1. MgNi₄P₂ (P4₂/mnm, No. 136), neutral vacancy on the Ni sublattice, supercell size: 28 atoms, reference: pure elements: r²SCAN formation energy 1.28 eV
2. Mo₂VSe₂Te₄ (P3m1, No. 156), neutral vacancy on the Se sublattice (site 2 of 2), supercell size: 36 atoms, reference: pure elements: r2SCAN+rVV10 formation energy 1.74 eV
3. NiAsO₂ (P1, No. 1), neutral vacancy on the Ni sublattice (next to 3 As and 2 O), supercell size: 32 atoms, reference: pure elements: GGA-PBEsol (remark: not the ground state; doubtful) formation energy 0.24 eV
4. CsNaPtAs₂ (C2/c, No. 15), neutral vacancy on the Cs sublattice, supercell size: 30 atoms, reference: pure elements: HSE (remark: doubtful: it includes the strain energy of another functional's geometry) formation energy 1.83 eV
5. W₂Ir₉Pd (P4/mmm, No. 123), neutral vacancy on the Pd sublattice, supercell size: 48 atoms, reference: pure elements: GGA-PBEsol formation energy 1.78 eV
6. PbSn₃Te₄ (Cmmm, No. 65), neutral Te-on-Sn antisite defect (site 2 of 2), supercell size: 32 atoms, reference: pure elements: HSE (remark: doubtful: it includes the strain energy of another functional's geometry) formation energy 1.84 eV
7. Sn₂GeSi (Cm, No. 8), neutral O interstitial, supercell size: 24 atoms, reference: pure elements: DFT-LDA (remark: doubtful: it includes the strain energy of another functional's geometry) formation energy -2.55 eV
8. Ti₃AuAl₂ (P4/mmm, No. 123), neutral H interstitial, supercell size: 24 atoms, reference: pure elements: PET-MAD-S 1.6 (machine-learned potential) formation energy -0.09 eV
9. VMo₂NbS₈ (Cm, No. 8), neutral H interstitial, supercell size: 24 atoms, reference: pure elements: HSE06+D3(BJ) (remark: doubtful: it includes the strain energy of another functional's geometry) formation energy -0.38 eV
10. LaY₂Pd₉ (P4/mmm, No. 123), neutral vacancy on the Pd sublattice (site 1 of 4), supercell size: 24 atoms, reference: pure elements: r2SCAN+D3(BJ) formation energy 1.44 eV
11. Sb₄SeTe₅, neutral vacancy on the Te sublattice (site 2 of 3) in a sheet, supercell size: 20 atoms, reference: pure elements: GGA-PBEsol formation energy 1.21 eV
12. CaMg8Al4 (C2/m), neutral Mg vacancy (12-fold site), 26-atom cell, from the pure elements: HSE (remark: doubtful: it includes the strain energy of another functional's geometry) formation energy 0.84 eV